With optB88-vdW, we obtain for intermetallic TiMnRhSn (space group No. 216) a bulk modulus B of 186 GPa.
With N12, we obtain for ordered Zr₂BTe₀.₅Se₀.₅ (space group No. 187) a V/N of 17.6 Å3/atom.
Calculations on vacancy-ordered double perovskite cesium hexabromozirconate with rVV10 yield a bulk modulus B of 17 GPa.
Calculations on gamma-TiCu (space group No. 129) (+1.5% equibiaxial strain in (110)) with r2SCAN yield an out-of-plane strain ε_⊥ for the (110) orientation of -1.124 %.